Formula  System  Functional  Remark  Segregation energy relative to a substitutional site in bulk Al (negative = favorable segregation) [eV]
Ga-doped Al Σ5 (210)[001] symmetric tilt grain boundary (fcc)  Al-site substitution at the loosest site, GB area per solute 0.89 nm²  r²SCAN  this method missed its lab check  -0.15